Simulation summary

DFT (LDA) predicts that SbBN2 (P-3m1) (+1.5% uniaxial strain along [0001]) has a computed minimum direct band gap of 2.260 eV.